First-principles data

Compound; Symmetry; Theory; Shear modulus [GPa]; Young's modulus [GPa]
ScZrAl4; P6_3mc; r²SCAN; 87; 205
Cs2HgSnTe4; I-42m; r2SCAN+rVV10; 10.3; 26.2
CdSi2Te; P222_1; r²SCAN; 22; 59
TiCuAl2; P4/mmm; r²SCAN; 83; 205